Calculated properties

1. CuScSe2 (C2/m, monoclinic): HSE06 calculated minimum vertical gap between the valence and conduction bands 1.61 eV